An O atom (bonded to 2 In and 2 Zn; 3.24 Å from the defect) at an O vacancy holding one H (charge +1; as H on metal; the missing O was bonded to 1 In, 1 Ga and 1 Zn; nearest metals Ga at 1.7 Å, Zn at 1.8 Å, In at 2.3 Å, Zn at 3.4 Å and In at 3.5 Å) in amorphous indium gallium zinc oxide with an atomic ratio of In:Ga:Zn = 5:1:3 was studied in r²SCAN (remark: such values missed their lab check; a learned potential made the glass), where its C_Q (e²qQ/h) of ¹⁷O equals 3.92 MHz and its η_Q equals 0.22.

An O atom (neighbours Zn at 1.86 Å (which has 3 O), Zn at 1.95 Å (4 O), Zn at 2.14 Å (4 O), In at 2.17 Å (5 O); 2.46 Å from the defect) at an O vacancy (charge +2; the missing O was bonded to 1 In and 3 Zn; nearest metals Zn at 2.0 Å, Zn at 2.2 Å, Zn at 2.5 Å, In at 2.6 Å and In at 3.3 Å) in amorphous indium zinc oxide with an atomic In:Zn ratio of 1:5 was studied in LAK on r2SCAN geometries (remark: such values missed their lab check; a learned potential made the glass), where its C_Q (e²qQ/h) of ¹⁷O equals 2.95 MHz and its η_Q equals 0.30.

An O atom (bonded to 4 In; 3.44 Å from the defect) at interstitial H (charge -1; as a hydroxyl; nearest metals In at 2.5 Å, In at 2.6 Å, In at 2.8 Å, In at 2.9 Å and In at 3.3 Å) in a-In2O3 was studied in LAK on r2SCAN geometries (remark: such values missed their lab check; a learned potential made the glass; it may ionize in a larger cell; metals trap two of the electrons, and in HSE06 such forms are almost never as stable as charge +1), where its C_Q (e²qQ/h) of ¹⁷O equals 1.19 MHz.

Within HSE06 on r2SCAN geometries, an O atom (bonded to 3 In and 1 Zn; 3.25 Å from the defect) at an O vacancy holding two H (charge 0; as two H on metals; the missing O was bonded to 4 In; nearest metals In at 2.1 Å, In at 2.3 Å, In at 2.4 Å, In at 2.8 Å and Zn at 3.7 Å) in amorphous indium zinc oxide with an atomic In:Zn ratio of 2:1 (remark: such values missed their lab check; a learned potential made the glass) is found to have a C_Q (e²qQ/h) of ¹⁷O of 2.81 MHz.

An O atom (bonded to 2 Ga and 1 Zn; 3.84 Å from the defect) at an O vacancy with one H 3.5 Å away (charge -1; as H on metal; the missing O was bonded to 3 In and 1 Ga; the metals nearest to the vacant site are In at 1.6 Å, In at 1.8 Å, In at 2.2 Å, Zn at 3.5 Å and Ga at 3.6 Å) in amorphous InGaZnO4 was studied in HSE06 on r2SCAN geometries (remark: such values missed their lab check; a learned potential made the glass; metals trap two of the electrons, and in HSE06 such forms are almost never as stable as charge +1), where its C_Q (e²qQ/h) of ¹⁷O equals 6.20 MHz.

Within LAK on r2SCAN geometries, an O atom (bonded to 2 In and 1 Ga at 1.86 to 2.12 Å) in amorphous indium gallium oxide with an atomic In:Ga ratio of 2:1 (defect-free, quenched sample 7) (remark: such values missed their lab check; a learned potential made the glass) is found to have a C_Q (e²qQ/h) of ¹⁷O of 3.98 MHz.

An O atom (bonded to 2 Ga and 1 Zn; 2.65 Å from the defect) at an O vacancy with one H 3.7 Å away (charge -1; as H on metal; the missing O was bonded to 1 Ga and 3 Zn; the metals nearest to the vacant site are Ga at 1.3 Å, Ga at 1.7 Å, Zn at 2.3 Å, Zn at 3.3 Å and Zn at 3.4 Å) in amorphous indium gallium zinc oxide with an atomic ratio of In:Ga:Zn = 1:3:6 was studied in LAK on r2SCAN geometries (remark: such values missed their lab check; a learned potential made the glass; metals trap two of the electrons, and in HSE06 such forms are almost never as stable as charge +1), where its C_Q (e²qQ/h) of ¹⁷O equals 3.90 MHz.

An O atom (neighbours Ga at 1.86 Å (which has 4 O), Zn at 1.92 Å (4 O), In at 2.15 Å (5 O); 2.91 Å from the defect) at an O vacancy (charge 0; the missing O was bonded to 3 In; nearest metals In at 1.7 Å, In at 2.0 Å, In at 2.3 Å, Ga at 3.0 Å and Ga at 3.5 Å) in amorphous indium gallium zinc oxide with an atomic ratio of In:Ga:Zn = 3:2:1 was studied in LAK on r2SCAN geometries (remark: such values missed their lab check; a learned potential made the glass), where its C_Q (e²qQ/h) of ¹⁷O equals 4.86 MHz and its η_Q equals 0.34.

Within HSE06 on r2SCAN geometries, an O atom (bonded to 3 In and 1 Zn; 2.82 Å from the defect) at an O vacancy (charge +2; the missing O was bonded to 1 In, 2 Ga and 1 Zn; nearest metals Zn at 2.2 Å, Ga at 2.3 Å, Ga at 2.4 Å, In at 2.5 Å and Zn at 3.4 Å) in amorphous indium gallium zinc oxide with an atomic ratio of In:Ga:Zn = 3:1:2 (remark: such values missed their lab check; a learned potential made the glass) is found to have a C_Q (e²qQ/h) of ¹⁷O of -3.23 MHz.

An O atom (bonded to 1 In and 2 Ga at 1.77 to 2.10 Å) in amorphous indium gallium oxide with an atomic In:Ga ratio of 1:2 (defect-free, quenched sample 5) was studied in LAK on r2SCAN geometries (remark: such values missed their lab check; a learned potential made the glass), where its C_Q (e²qQ/h) of ¹⁷O equals 3.91 MHz.

An O atom (bonded to 1 Ga and 3 Zn at 1.87 to 2.06 Å) in amorphous indium gallium zinc oxide with an atomic ratio of In:Ga:Zn = 1:2:1 (defect-free, quenched sample 7) was studied in LAK on r2SCAN geometries (remark: such values missed their lab check; a learned potential made the glass), where its C_Q (e²qQ/h) of ¹⁷O equals -2.67 MHz.

An O atom (bonded to 2 Ga and 2 Zn; 3.13 Å from the defect) at an O vacancy holding one H (charge +1; as H on metal; the missing O was bonded to 1 Ga and 2 Zn; nearest metals Zn at 1.7 Å, Zn at 1.8 Å, Ga at 2.9 Å, Zn at 3.0 Å and Zn at 3.5 Å) in amorphous gallium zinc oxide with an atomic Ga:Zn ratio of 1:5 was studied in HSE06 on r2SCAN geometries (remark: such values missed their lab check; a learned potential made the glass), where its C_Q (e²qQ/h) of ¹⁷O equals -1.85 MHz.